Simulation summary

At the DFT-HSE06 level, Sr4CaFe5O15 (P4/m) shows a computed band gap E_g of 0.00 eV.

At the DFT-r2SCAN level, monoclinic HgPbRb2O4 (C2, #5) shows a heat of formation of -1.09 eV per atom.

At the DFT-r2SCAN level, hexagonal SnAlBa (P63/mmc, #194) shows a DOS at E_F of 0.55 per eV per atom.

At the r²SCAN+rVV10 level, tetragonal La5As4Br (I4/m, #87) shows a CIELAB lightness L* of 62, a CIELAB a* of -4, a yellowness (b*) of 2 and a CIELAB chroma C* of 5.

At the DFT-r2SCAN level, tetragonal Al2Mn5SiB2 (P4/mbm, #127) shows an EFG tensor eigenvalue V_zz for Al of 0.51 ×10²¹ V/m², an Al quadrupolar asymmetry parameter η_Q of 0.38, a modulus of the aluminum nuclear quadrupole coupling e²Qq/h of 1.80 MHz, a highest ν_NQR(Al) of 0.526 MHz, an EFG tensor eigenvalue V_zz for Si of 1.47 ×10²¹ V/m² and a Si quadrupolar asymmetry parameter η_Q of 0.00.

According to r²SCAN shifted to the HSE06 gap, trigonal magnesium fluorosilicate (P-31c, #163) has an energy at which direct absorption first reaches 1 per micrometre of 10.68 eV, a computed absorption threshold measured from the band-gap energy of 0.35 eV, an energy at which direct absorption first reaches 10 per micrometre of 11.14 eV, a direct optical absorption coefficient α at λ = 589 nm of 0.00 per μm and an ideal solar conversion efficiency of a 0.5 micron thick PV cell without phonon-assisted absorption of 0.0 %.

At the r²SCAN+rVV10 level, Y6Bi3Sb2Te (C2/m) shows a compression modulus of 64 GPa.

According to DFT-r2SCAN, monoclinic Al2Zn4Ca3 (C2/m, #12) has an unscreened intraband plasma energy of 4.31 eV, a smallest principal value of unscreened ħω_p of 3.67 eV, a lowest bulk plasmon energy of 12.31 eV, a plasmonic quality factor −ε_1/ε_2 at 633 nm of 0.68, a solar absorptivity of the opaque material of 34 % and a VLT (10 nm film) of 30 %.

According to DFT-r2SCAN, rhombohedral Ga6CuIrBa2 (R-3m, #166) has an unscreened intraband plasma energy of 2.92 eV, a smallest principal value of unscreened ħω_p of 2.78 eV, a lowest bulk plasmon energy of 12.04 eV, a solar absorptivity of the opaque material of 42 %, a VLT (10 nm film) of 21 % and a hyperbolic spectral bandwidth Δ(ħω) of 0.00 eV.

According to DFT-r2SCAN, monoclinic Zn3Rh2Ti2 (C2/m, #12) (remark: metallic, and in good metals electrons carry most of the heat) has a B/G of 2.53, a longitudinal speed of sound of 5.02 km s⁻¹, a shear sound velocity of 2.56 km s⁻¹, a mean acoustic wave velocity of 2.87 km s⁻¹, a Debye temperature θ_D of 348 K and a κ_L,min of 0.94 W/(m·K).

According to DFT-HSE06, hexagonal Li10N3At (P-6m2, #187) has a computed band gap E_g of 2.38 eV.

At the DFT-r2SCAN level, rhombohedral Al2GaPd4Y (R-3m, #166) shows a volume per atom of 16.8 Å3/atom.

At the DFT-HSE06 level, rhombohedral AmK6O6 (R-3, #148) shows a computed band gap E_g of 2.20 eV.

According to DFT-r2SCAN, trigonal MgBi2Ra3O9 (P-3m1, #164) has a CIELAB lightness L* of 45, a CIELAB a* of 0.00, a yellowness (b*) of 1 and a CIELAB chroma C* of 1.

At the r²SCAN+U level, monoclinic Fe2Ca3Si4O14 (C2/c, #15) shows a dE_g/dP of 4.2 meV/GPa, a computed band gap volume deformation potential of -0.42 eV, a computed derivative of the smallest direct gap with respect to ln V of -0.43 eV, a log-log slope of magnetic moment versus volume of 0.02 and an inverse volume compressibility of 101 GPa.

At the r²SCAN+U level, orthorhombic AmCu2Ba2TlO7 (Pmm2, #25) shows a Tl-6s N(E_F) per eV per Tl atom of 0.001, a Tl-6p N(E_F) per eV per Tl atom of 0.00, a Ba-5d N(E_F) per eV per Ba atom of 0.001, a Cu-3d N(E_F) per eV per Cu atom of 0.070, an Am-6d N(E_F) per eV per Am atom of 0.004 and an Am-5f N(E_F) per eV per Am atom of 1.00.

At the DFT-r2SCAN level, Gd2YMg3Rh2Pd (Amm2) shows a closest Mg–Pd contact distance of 2.70 angstrom, a closest Mg–Rh contact distance of 2.83 angstrom, a closest Gd–Rh contact distance of 2.99 angstrom and a closest Y–Rh contact distance of 3.00 angstrom.

According to DFT-r2SCAN, orthorhombic ordered Mg0.5Zn0.5Al3 (Amm2, #38) (remark: metallic, and in good metals electrons carry most of the heat) has a B/G of 2.26, a longitudinal speed of sound of 6.36 km s⁻¹, a shear sound velocity of 3.35 km s⁻¹, a mean acoustic wave velocity of 3.75 km s⁻¹, a Debye temperature θ_D of 439 K and a κ_L,min of 1.1 W/(m·K).

According to DFT-r2SCAN, monoclinic SnIr3La6 (P21/m, #11) has a DOS at E_F of 0.69 per eV per atom.

At the DFT-r2SCAN level, orthorhombic Ti6Ge5 (Ibam, #72) shows a Ti-3d N(E_F) per eV per Ti atom of 1.38, a Ge-4s N(E_F) per eV per Ge atom of 0.012 and a Ge-4p N(E_F) per eV per Ge atom of 0.11.

At the DFT-r2SCAN level, monoclinic Au2Pd8Y (C2/m, #12) shows a CIELAB lightness L* of 82, a CIELAB a* of 0.00, a yellowness (b*) of 3 and a CIELAB chroma C* of 3.

According to r²SCAN shifted to the HSE06 gap, tetragonal VNa2CsO4 (I-42m, #121) has an ordinary refractive index at 589 nm of 1.79 and an index of refraction for c-polarized light (589 nm) of 1.80.

At the DFT-r2SCAN level, hexagonal GaEuGe (P63/mmc, #194) shows an EFG tensor eigenvalue V_zz for Ga of 1.17 ×10²¹ V/m², a Ga quadrupolar asymmetry parameter η_Q of 0.06, a modulus of the gallium nuclear quadrupole coupling e²Qq/h of 4.83 MHz, a highest ν_NQR(Ga) of 2.42 MHz, an EFG tensor eigenvalue V_zz for Ge of -3.17 ×10²¹ V/m² and a Ge quadrupolar asymmetry parameter η_Q of 0.04.

According to DFT-r2SCAN, orthorhombic Be3K2SiAs4 (C222, #21) has a distance to the convex hull of 2 meV/atom, an E_coh of 3.38 eV per atom and a calculated density of 3.52 g cm⁻³.

At the DFT-r2SCAN level, orthorhombic Al3Cu3Zr2Hf (Amm2, #38) shows a heat of formation of -0.47 eV per atom.

At the DFT-r2SCAN level, orthorhombic Al3Cu2IrZrHf2 (Amm2, #38) shows a mean imaginary part of the interband dielectric function from 800 to 2500 nm of 29.

According to DFT-r2SCAN, monoclinic Zr2Hf2N3 (C2/m, #12) has an interband ε_2 at 0.5 eV of 36, an interband ε_2 at 0.75 eV of 43, an interband ε_2 at 1 eV of 35, an interband ε_2 at 1.25 eV of 31, an interband ε_2 at 1.5 eV of 27 and an interband ε_2 at 2 eV of 24.

At the DFT-r2SCAN level, orthorhombic Rh2Sc3Y (Pmc21, #26) shows a closest Sc–Rh contact distance of 2.62 angstrom and a closest Y–Rh contact distance of 2.88 angstrom.

According to DFT-r2SCAN, half-Heusler BiCoHf has an electron DOS effective mass of 3.7 m_0, a N_c at 300 K of 1.8e+20 per cm³, an energy separation between the two lowest conduction bands of 1.20 eV, an effective hole mass of 0.69 m_0, a m*_DOS,h of 2.2 m_0 and a hole effective density of states (Nv) at 300 K of 8e+19 per cm³.

According to r²SCAN+rVV10, Rb2TiCl4F2 (C2/m) has a volume per atom of 24.5 Å3/atom.

At the DFT-r2SCAN level, Pd2AuZn3 (P4/mmm) shows a heat of formation of -0.46 eV per atom.

According to DFT-r2SCAN, hexagonal SnIrYb (P-62m, #189) has an unscreened intraband plasma energy of 2.37 eV, a smallest principal value of unscreened ħω_p of 2.23 eV, a lowest bulk plasmon energy of 14.95 eV, a plasmonic quality factor −ε_1/ε_2 at 633 nm of 0.05, a solar absorptivity of the opaque material of 42 % and a VLT (10 nm film) of 29 %.